First-principles data

| Formula | System | Functional | Remark | Result |
|---|---|---|---|---|
| gaseous Cr(O)H(NMe2) | name: (dimethylamido)hydridooxochromium | ωB97M-V//ωB97X-D3(BJ) | not checked against measurements | adiabatic electron affinity EA_ad 1.63 eV |
| gaseous AlMe2(OtBu) | name: (tert-butoxo)dimethylaluminium | CCSD(T)//ωB97X-D3(BJ) | not checked against measurements; the ion is at best metastable | adiabatic electron affinity EA_ad -0.06 eV; anion VDE 0.74 eV |
| gaseous CoCp(C4H6) | name: (butadiene)(cyclopentadienyl)cobalt | r2SCAN-D4//ωB97X-D3(BJ) | not checked against measurements; the double hybrid and the other functionals disagree; a ground state's spin is unsure | adiabatic electron affinity (rearranged anion) 0.06 eV |
| gaseous Ta(SH)3 | name: tris(sulfanyl)tantalum | PBE0-D3(BJ)//ωB97X-D3(BJ) | not checked against measurements; a ground state's spin is unsure; the neutral has a lower form; this method's vertical and adiabatic electronic energies are in an impossible order, so at least one is poor | adiabatic electron affinity (rearranged anion) 3.35 eV |
| gaseous Cr(CO)3(NMe3) | name: tricarbonyl(trimethylamine)chromium | ωB97M-V//ωB97X-D3(BJ) | not checked against measurements | adiabatic electron affinity EA_ad 0.34 eV |
| gaseous HfCl4(NCMe) | name: (acetonitrile)tetrachlorohafnium | r2SCAN-D4//ωB97X-D3(BJ) | not checked against measurements; the ion may have a lower form | adiabatic electron affinity (rearranged anion) 1.42 eV |
| gaseous B(CH2tBu)Cl2 | name: dichloro(neopentyl)borane | CCSD(T)//ωB97X-D3(BJ) | not checked against measurements | adiabatic electron affinity EA_ad 0.18 eV; anion VDE 1.20 eV |
| gaseous InCl3(CO) | name: carbonyltrichloroindium | B2GP-PLYP-D3(BJ)//ωB97X-D3(BJ) | not checked against measurements | EA_ad (anion is a loosely bound fragment complex) 2.11 eV; vertical photodetachment energy of the anion (loosely associated fragments) 3.46 eV |
| gaseous MnEt(CO)5 | name: pentacarbonyl(ethyl)manganese | ωB97M-V//ωB97X-D3(BJ) | not checked against measurements | adiabatic electron affinity EA_ad 0.39 eV |
| gaseous Hf(CF3)(NMe2)3 | name: tris(dimethylamido)(trifluoromethyl)hafnium | B2GP-PLYP-D3(BJ)//ωB97X-D3(BJ) | not checked against measurements; the ion is at best metastable; a dipole-bound anion wouldn't show in this basis | adiabatic electron affinity EA_ad -0.26 eV |
| gaseous NiCl2(NCMe) | name: (acetonitrile)dichloronickel | PBE0-D3(BJ)//ωB97X-D3(BJ) | not checked against measurements; the ion may have a lower form | EA_ad (anion is a loosely bound fragment complex) 2.38 eV |
| gaseous Si(GeH3)(NMe2)2 | name: bis(dimethylamido)(germyl)silicon | ωB97M-V//ωB97X-D3(BJ) | not checked against measurements | adiabatic electron affinity EA_ad 1.45 eV |
| gaseous Ta(OH)(OtBu)2 | name: bis(tert-butoxo)(hydroxo)tantalum | ωB97M-V//ωB97X-D3(BJ) | not checked against measurements; the ion is at best metastable | adiabatic electron affinity EA_ad -0.33 eV |
| gaseous Co(CO)(NO)(NCMe) | name: (acetonitrile)(carbonyl)(nitrosyl)cobalt | ωB97M-V//ωB97X-D3(BJ) | not checked against measurements; the double hybrid and the other functionals disagree; spin-contaminated; the ion may have a lower form | adiabatic electron affinity (rearranged anion) 0.96 eV |
| gaseous Mo(EtCp) | name: (ethylcyclopentadienyl)molybdenum | r2SCAN-D4//ωB97X-D3(BJ) | - | adiabatic electron affinity EA_ad 1.05 eV |
| gaseous Cr(CO)5(PH3) | name: pentacarbonyl(phosphine)chromium | r2SCAN-D4//ωB97X-D3(BJ) | not checked against measurements | EA_ad (anion is a loosely bound fragment complex) 1.05 eV; vertical photodetachment energy of the anion (loosely associated fragments) 2.52 eV |